* α-quartz BeF2(0001) surface, 10.4 Å film: DFT (PBEsol) surface energy 0.88 J/m2
* ordered Sc0.5In0.5N(1 1 0) surface (space group P4/mmm), 6.9 Å film: r2SCAN+D3(BJ)-ATM surface energy 1.31 J/m2
* ZnSiN2(11-20) surface (space group R3m), 6.1 Å film: DFT (PBE) surface energy 1.01 J/m2
* Ca3In2As4 (space group Pnnm), (001) surface, 8.7 Å film: DFT (PBEsol) surface energy 0.84 J/m2
* Ta2Nb3WC6 (space group C2/m), (100) surface, 9.4 Å film: DFT (PBEsol) surface energy 3.35 J/m2
* Cd2Pb3Te5(1 0 0) surface (space group C2/m), 12.8 Å film: DFT (PBEsol) surface energy 0.35 J/m2
* Li2AgAlN2 (space group Pmn21), (100) surface, 8.0 Å film: PET-OMat-S (machine-learned potential) (remark: doubtful: the cells may differ in a second way, such as a distortion that only some of them made, so their differences needn't come from the stated change) surface energy 0.65 J/m2
* zinc-blende GaN (space group F-43m), (110) surface, 9.5 Å film: DFT-LDA (remark: doubtful: it includes the strain energy of another functional's geometry) surface energy 2.12 J/m2
* IrO2 (space group P42/mnm), (001) surface, 6.3 Å film: WC (remark: doubtful: it includes the strain energy of another functional's geometry) surface energy 2.58 J/m2
* B3 MgSe(1 1 0) surface, 4.2 Å film: vdW-DF surface energy 0.49 J/m2
* Tl2Ba(10-10) surface (space group P63/mmc), 18.2 Å film: DFT (PBEsol) surface energy 0.84 J/m2
* L10 GaMn(1 1 0) surface (space group P4/mmm), 3.8 Å film: PET-OMat-S (machine-learned potential) surface energy 1.29 J/m2